a mean-field microkinetic model on rev-vdW-DF2 (worse than guessing on published processes) predicts that thermal ALD of Ir on Ir(111) from Ir(EtCp)(cod), then H2O2 (doses: 10 Pa for 2 s then 100 Pa for 10 s, with 5 s purges, cod: 1,5-cyclooctadiene) (remark: this model missed its lab check; the model has no sink for the precursor's carbon, so any that stays limits growth; no sign that the precursor is stable; rests on which adsorbates are assumed to crowd each other; the precursor may go on decomposing, so the real window may end far lower; the film may be impure; near this end, the outcome rests on a by-product's vapour pressure, which is very unsure; near this end, etching may be this functional's error) has an upper bound of the ALD temperature window, 50–400 °C scan of 350 °C.

a mean-field microkinetic model on r²SCAN+rVV10//rev-vdW-DF2 (worse than guessing on published processes) predicts that thermal ALD of Ru on Ru(0001) from Ru(cymene)(chd), then O2, then CH3OH (doses: 10 Pa for 2 s then 100 Pa for 10 s then 100 Pa for 10 s, with 5 s purges, chd: 1,3-cyclohexadiene, cymene: p-cymene) (remark: this model missed its lab check; the model has no sink for the precursor's carbon, so any that stays limits growth; no sign that the precursor is stable) has an upper bound of the ALD temperature window, 50–400 °C scan of 400 °C.

a mean-field microkinetic model on r²SCAN+rVV10//rev-vdW-DF2 (worse than guessing on published processes) gives the RhF6/B2H6 thermal ALD process for Rh on Rh(111) (doses: 10 Pa for 2 s then 100 Pa for 10 s, with 5 s purges) (remark: this model missed its lab check; saturation is unsure, as dense layers rebuild the surface; the slab's lower magnetic state isn't used) an upper bound of the ALD temperature window, 50–400 °C scan of 400 °C.

a mean-field microkinetic model on RPBE//rev-vdW-DF2 (worse than guessing on published processes) gives Mo deposition on a Mo(110) substrate by thermal ALD with sequential exposures to (η5-C5H5)2MoH2 and H2O2 (doses: 10 Pa for 2 s then 100 Pa for 10 s, with 5 s purges) (remark: this model missed its lab check; the model has no sink for the precursor's carbon, so any that stays limits growth; no sign that the precursor is stable; saturation is unsure, as dense layers rebuild the surface) an upper bound of the ALD temperature window, 50–400 °C scan of 400 °C.